First-principles data

Compound  Symmetry  Theory  Remark  Mixing enthalpy (reference states: Nb and Au, both in space group Im-3m) [meV/atom]
NbAu7  Im-3m, no. 229  PET-OMAD-S (machine-learned potential)  doubtful: the cell and its end members may not have kept one structure  117.0